Calculated properties

At the LDA level, S substituting for O in ZnAl2O4 spinel (space group Fd-3m) (1 in 16) (remark: doubtful: it includes the strain energy of another functional's geometry) shows a ΔE_sub of 4.9 eV. At the PET-OMat-S (machine-learned potential) level, a substitutional hafnium impurity at the yttrium site (6-fold site) in Y3InN2 (space group No. 194) (substitution level 1/18) shows a ΔE_sub of 0.2 eV.